Calculated properties

LC-ωPBE-D3(BJ)/SMD//B3LYP-D4 predicts that aqueous-phase scission of the silicon–nitrogen bond in SiF3-N(CH3)SiH3 (a molecular model for SiCN) by the OH⁻ ion (1 M etchant, 3 more waters treated explicitly, associative channel) (remark: this method missed its lab check; the change with temperature is unreliable; ωB97M-V's Si-N barriers are far below those from measured etch rates) has a log10 of the Eyring rate per bond in s⁻¹ (80 °C, 1 mol/L of etchant) of 5.1.
r2SCAN-D4/SMD//B3LYP-D4 gives the aqueous-phase oxidation of GeH(SiH3)(OH)-SiH3 (a cluster representing SiGe) at the Ge-Si bond by the ClO⁻ ion (multistep oxidation in 1 M etchant with 3 extra explicit solvent waters) (remark: this method missed its lab check; the change with temperature is unreliable; only the oxidant's O transfer was searched, and its Cl transfer may be much faster; ωB97M-V's barriers for Ge and SiGe are far above those from measured etch rates) a log10 of the Eyring rate per bond in s⁻¹ (80 °C, 1 mol/L of etchant) of 5.8.
r2SCAN-D4/SMD//B3LYP-D4 predicts that Si-O bond scission in Si(CH3)2(OH)-OSi(OH)3 (low-k OSG cluster model) by aqueous HF in the presence of H3PO4 (explicit solvation by 3 extra waters, 1 molar etchant in preassociated form, associative channel) (remark: this method missed its lab check; the change with temperature is unreliable) has a log10 of the Eyring rate per bond in s⁻¹ (80 °C, 1 mol/L of preassociated etchant) of 0.5 and a log10 of the Eyring rate per bond in s⁻¹ (160 °C, 1 mol/L of preassociated etchant) of 0.6.
r2SCAN-D4/SMD//B3LYP-D4 gives the aqueous cleavage of the Si-O bond of Si(OH)-O at a corner of the cube Si8O12, whose other corners bear H (a cluster model of SiO2) by acid hydrolysis with H3O⁺ (1 M etchant, 3 more waters treated explicitly, associative channel) (remark: this method missed its lab check; the change with temperature is unreliable; probably too high, as the hydronium must stay beside the bond) a log10 of the Eyring rate per bond in s⁻¹ (80 °C, 1 mol/L of etchant) of -3.3 and a log10 of the Eyring rate per bond in s⁻¹ (160 °C, 1 mol/L of etchant) of -2.0.
ωB97M-V/C-PCM//B3LYP-D4 gives the aqueous cleavage of the Zr-O bond of Zr(OH)3-OSi(OH)3 (a cluster model of a silicate of Zr) by F⁻ (3 further explicit waters, etchant at 1 mol/L, a path on which the metal first binds the new group) (remark: this method missed its lab check; the metal has fewer neighbors than in many solids, so may react far more easily than its film; the metal may hold too few waters; ωB97M-V's barriers on metals are below measured ones; forms with a further bridge, which can be much lower, were left out) a log10 of the Eyring rate per bond in s⁻¹ (25 °C, 1 mol/L of etchant) of 3.1.
ωB97M-V/C-PCM//B3LYP-D4 gives Si-N bond breaking by HF(aq) in SiBN modeled as a SiF3-NHBH2 cluster (1 M etchant, 3 more waters treated explicitly, associative channel) (remark: this method missed its lab check; the change with temperature is unreliable; ωB97M-V's Si-N barriers are far below those from measured etch rates) a log10 of the Eyring rate per bond in s⁻¹ (80 °C, 1 mol/L of etchant) of 3.3.
LC-ωPBE-D3(BJ)/SMD//B3LYP-D4 gives the oxidation by aqueous ClO⁻ of the Si-Si back bond of Si(OH)-Si at a corner of an H-capped Si10 cluster ((111) model) (extra explicit H2O: 3, etchant: 1 mol/L, mechanism: one-step oxidation) (remark: this method missed its lab check; the change with temperature is unreliable; only the oxidant's O transfer was searched, and its Cl transfer may be much faster) a log10 of the Eyring rate per bond in s⁻¹ (80 °C, 1 mol/L of etchant) of 4.1.
ωB97M-V/C-PCM//B3LYP-D4 predicts that the aqueous cleavage of the Si-P bond of SiH2(OH)-PH2 (a cluster model of phosphorus-doped silicon) by OH⁻ with N(CH3)4⁺ (explicit solvation by 3 extra waters, 1 molar etchant in preassociated form, associative channel) (remark: this method missed its lab check; the change with temperature is unreliable) has a log10 of the Eyring rate per bond in s⁻¹ (80 °C, 1 mol/L of preassociated etchant) of 5.0.
DLPNO-CCSD(T)/CBS//B3LYP-D4 plus ωB97M-V/SMD solvation predicts that the aqueous-phase oxidation of SiH2(GeH3)-GeH3 (a cluster representing SiGe) at the Si-Ge bond by the HO2⁻ ion (oxidation via a stepwise pathway, no additional explicit solvent water, etchant at 1 M) (remark: this method missed its lab check; the change with temperature is unreliable; another path, with a much lower barrier, may be taken instead; with so few waters the barrier may be far off; ωB97M-V's barriers for Ge and SiGe are far above those from measured etch rates) has a log10 of the Eyring rate per bond in s⁻¹ (80 °C, 1 mol/L of etchant) of 7.2.
LC-ωPBE-D3(BJ)/SMD//B3LYP-D4 gives the aqueous cleavage of the Al-O bond of AlF2(H2O)-OAl(OH)2(H2O) (a cluster model of Al2O3) by H2O2 (keeping its O-O bond) (3 further explicit waters, etchant at 1 mol/L, a path on which the metal first binds the new group) (remark: this method missed its lab check; the change with temperature is unreliable; the metal has fewer neighbors than in many solids, so may react far more easily than its film; the metal may hold too few waters; ωB97M-V's barriers on metals are below measured ones; forms with a further bridge, which can be much lower, were left out) a log10 of the Eyring rate per bond in s⁻¹ (80 °C, 1 mol/L of etchant) of 3.3.
r2SCAN-D4/SMD//B3LYP-D4 predicts that the aqueous cleavage of the Ti-O bond of TiF3-OTi(OH)3 (a cluster model of TiO2) by water (3 further explicit waters, in pure water, hydrolysis) (remark: this method missed its lab check; the change with temperature is unreliable; the metal has fewer neighbors than in many solids, so may react far more easily than its film; the metal may hold too few waters; ωB97M-V's barriers on metals are below measured ones; forms with a further bridge, which can be much lower, were left out) has a log10 of the Eyring rate per bond in s⁻¹ (80 °C, in pure water) of 5.7 and a log10 of the Eyring rate per bond in s⁻¹ (160 °C, in pure water) of 7.0.
r2SCAN-D4/SMD//B3LYP-D4 predicts that the aqueous cleavage of the Si-H bond of SiH2(NH2)-H (a cluster model of hydrogen-rich nitride or polysilazane) by HF (1 M etchant, 3 more waters treated explicitly, associative channel) (remark: this method missed its lab check; the change with temperature is unreliable; probably overstates the barrier, as another protonated group would leave first) has a log10 of the Eyring rate per bond in s⁻¹ (80 °C, 1 mol/L of etchant) of 0.7.
r2SCAN-D4/SMD//B3LYP-D4 predicts that water-induced Si-C bond scission in the Si(OH)3-CH2SiH3 cluster model of SiC or SiCO in aqueous solution (associative reaction in pure water with 6 more waters included explicitly) (remark: this method missed its lab check; the change with temperature is unreliable) has a log10 of the Eyring rate per bond in s⁻¹ (80 °C, in pure water) of -12.3 and a log10 of the Eyring rate per bond in s⁻¹ (160 °C, in pure water) of -9.6.
r2SCAN-D4/SMD//B3LYP-D4 predicts that Si-O bond breaking by H3PO4(aq) in SiO2 modeled as a SiF3-OSiH3 cluster (no additional explicit waters, 1 M etchant, associative pathway) (remark: this method missed its lab check; the change with temperature is unreliable) has a log10 of the Eyring rate per bond in s⁻¹ (80 °C, 1 mol/L of etchant) of 3.5 and a log10 of the Eyring rate per bond in s⁻¹ (160 °C, 1 mol/L of etchant) of 3.7.
LC-ωPBE-D3(BJ)/SMD//B3LYP-D4 gives H3O⁺-assisted hydrolysis of SiH(GeH3)2–OH (a cluster mimicking SiGe) at the Si–O bond in water (1 M etchant, 3 more waters treated explicitly, associative channel) (remark: this method missed its lab check; the change with temperature is unreliable; probably too high, as the hydronium must stay beside the bond) a log10 of the Eyring rate per bond in s⁻¹ (80 °C, 1 mol/L of etchant) of 3.2 and a log10 of the Eyring rate per bond in s⁻¹ (160 °C, 1 mol/L of etchant) of 3.3.
r2SCAN-D4/SMD//B3LYP-D4 gives Zr–O bond cleavage in ZrF3-OZr(OH)3 (a cluster model of ZrO2) by H2O2 in aqueous solution with the reagent's O–O bond left intact (1 M etchant, 3 more waters treated explicitly, bond from the metal to the incoming group forms first) (remark: this method missed its lab check; the metal has fewer neighbors than in many solids, so may react far more easily than its film; the metal may hold too few waters; ωB97M-V's barriers on metals are below measured ones; forms with a further bridge, which can be much lower, were left out) a log10 of the Eyring rate per bond in s⁻¹ (25 °C, 1 mol/L of etchant) of 4.5.
ωB97M-V/C-PCM//B3LYP-D4 predicts that the reaction of H3PO4 with the SiF2O(SiH2O) ring (a cluster representing strained SiO2) in water that breaks the Si–O bond of SiF2-O (1 M etchant, 3 more waters treated explicitly, associative channel) (remark: this method missed its lab check; the change with temperature is unreliable) has a log10 of the Eyring rate per bond in s⁻¹ (80 °C, 1 mol/L of etchant) of 6.0 and a log10 of the Eyring rate per bond in s⁻¹ (160 °C, 1 mol/L of etchant) of 5.6.
r2SCAN-D4/SMD//B3LYP-D4 gives the aqueous cleavage of the In-N bond of InCl2(H2O)-NHIn(OH)2(H2O) (a cluster model of InN) by F⁻ (3 further explicit waters, etchant at 1 mol/L, a path on which the metal first binds the new group) (remark: this method missed its lab check; the change with temperature is unreliable; the metal has fewer neighbors than in many solids, so may react far more easily than its film; the metal may hold too few waters; ωB97M-V's barriers on metals are below measured ones; forms with a further bridge, which can be much lower, were left out) a log10 of the Eyring rate per bond in s⁻¹ (80 °C, 1 mol/L of etchant) of 2.8.
LC-ωPBE-D3(BJ)/SMD//B3LYP-D4 predicts that Ge–Si bond scission in aqueous Ge(SiH3)3-SiH3, a molecular model of SiGe, by H2O with the aid of NH3 (extra explicit H2O: 3, etchant: 1 mol/L, pathway: direct, no adduct) (remark: this method missed its lab check; the change with temperature is unreliable; ωB97M-V's barriers for Ge and SiGe are far above those from measured etch rates) has a log10 of the Eyring rate per bond in s⁻¹ (80 °C, 1 mol/L of etchant) of -18.0.
r2SCAN-D4/SMD//B3LYP-D4 gives the aqueous cleavage of the In-O bond of In(OH)2(H2O)-OIn(OH)2(H2O) (a cluster model of In2O3) by HO2⁻ (keeping its O-O bond) (3 further explicit waters, etchant at 1 mol/L, a path on which the metal first binds the new group) (remark: this method missed its lab check; the change with temperature is unreliable; the metal has fewer neighbors than in many solids, so may react far more easily than its film; the metal may hold too few waters; ωB97M-V's barriers on metals are below measured ones; forms with a further bridge, which can be much lower, were left out) a log10 of the Eyring rate per bond in s⁻¹ (80 °C, 1 mol/L of etchant) of 7.8.
ωB97M-V/C-PCM//B3LYP-D4 gives Si–Ge bond oxidation by aqueous H2O2/HF in the SiH(OH)2-GeH3 cluster model of SiGe (3 additional explicit water molecules, 1 M preassociated etchant, stepwise oxidation) (remark: this method missed its lab check; the change with temperature is unreliable; ωB97M-V's barriers for Ge and SiGe are far above those from measured etch rates) a log10 of the Eyring rate per bond in s⁻¹ (80 °C, 1 mol/L of preassociated etchant) of -0.4.
ωB97M-V/C-PCM//B3LYP-D4 gives solution-phase oxidation of the Ge-Ge linkage of Ge(OH)3-GeH3 (a molecular cluster representing germanium) by H2O2 together with HCl in water (3 additional explicit water molecules, 1 M preassociated etchant, stepwise oxidation) (remark: this method missed its lab check; the change with temperature is unreliable; a lower path may exist; ωB97M-V's barriers for Ge and SiGe are far above those from measured etch rates) a log10 of the Eyring rate per bond in s⁻¹ (80 °C, 1 mol/L of preassociated etchant) of -3.7.
LC-ωPBE-D3(BJ)/SMD//B3LYP-D4 gives reaction of aqueous OH⁻ with the SiF3–AsH2 cluster (As-doped Si model) breaking the Si–As bond (1 M etchant, 3 more waters treated explicitly, associative channel) (remark: this method missed its lab check; the change with temperature is unreliable) a log10 of the Eyring rate per bond in s⁻¹ (80 °C, 1 mol/L of etchant) of 4.8.
LC-ωPBE-D3(BJ)/SMD//B3LYP-D4 predicts that the splitting of the silicon–chlorine bond of Si(SiH3)3–Cl (a cluster mimicking silicon etched with a halogen) by HF2⁻ in water (1 M etchant, 2 more waters treated explicitly, associative channel) (remark: this method missed its lab check; the change with temperature is unreliable; rough, as its top isn't a saddle) has a log10 of the Eyring rate per bond in s⁻¹ (80 °C, 1 mol/L of etchant) of 8.0.